formula; space group; theory; result
monoclinic Ba4Cu2P3Cl3; C2/m; PBEsol; directionally averaged hole effective mass (harmonic mean) 0.784 m0
CuPt-ordered Ga2PAs; R3m; PBEsol+D3(BJ); volume 21.2 Å3/atom